Computed values

Crystal	Case	Method	Remark	Electron barrier (interface that the polarization points away from) [eV]	Electron barrier (interface that the polarization points toward) [eV]	Hole barrier (interface that the polarization points away from) [eV]	Hole barrier (interface that the polarization points toward) [eV]
a shorted capacitor of polar (Pca21) Hf0.5Zr0.5O2 (001) between Ti-ended TiN(111) electrodes	8 cation planes thick, ordered alloy, rock-salt TiN strained to fit the film, abrupt single-domain model, polarization counted from cubic fluorite, with Ru in place of the metal of the electrode's first plane at its top interface, polarized toward the top interface	TASK on r2SCAN+rVV10 geometries	the same calculation in HSE06 missed its lab check	1.43	3.08	3.97	2.32
short-circuited Ru(0001)/Hf$_{0.5}$Zr$_{0.5}$O$_2$(111)/Ru(0001) capacitor with a polar Pca2_1 film	6 cation planes thick, ordered alloy, hcp Ru strained to fit the film, abrupt single-domain model, polarization counted from cubic fluorite, with Sn in place of all the outermost cations at its top interface, polarized away from the top interface	LDA on r2SCAN+rVV10 geometries	the same calculation in HSE06 missed its lab check; the film became distorted at an interface	2.15	1.77	1.76	2.14